Computed values

With ωB97X, we obtain for B4 magnesium selenide an average volume per atom of 26.4 A^3/atom.
With PET-OMAD-S (machine-learned potential), we obtain for LuCuSn (P6₃/mmc, #194) an average volume per atom of 19.9 A^3/atom.
With DFT-HSE06, we obtain for Ga₂BNSb₂ (Imm2, #44) an average volume per atom of 19.0 A^3/atom.
With SevenNet-l3i5 (machine-learned potential), we obtain for Pd₂AgAu (P2/m, #10) an average volume per atom of 16.6 A^3/atom.